Simulation summary

crystal; case; method; remark; result
α-quartz SiO2(10-10) with 7.6 vicinal silanols per nm²; etch step (*O)3Si(OH) + HF(g) + NH3(g) → (*O)2SiF(OH) + *OH + NH3(g) (HF breaking the Si-O back bond, with NH3 as the proton's relay), cell area 1.31 nm²; HSE06-D3(BJ)//r2SCAN+rVV10 with a CCSD(T) cluster correction; "not checked against measurements; a better way to the gas may need less"; desorption energy of the gas-phase product 0.45 eV
Cl-covered Si(001)-2×1, strained by −3.0% in its plane; "reaction GeH4(g) + Cl* → H* + GeH3Cl(g) (exchange with a surface group; the two bonds swap partners) at a surface Si atom, 2.22 nm² cell"; ωB97M-V//r2SCAN+rVV10; "not checked against measurements; includes a rearrangement after desorption"; desorption energy of the gaseous product -0.08 eV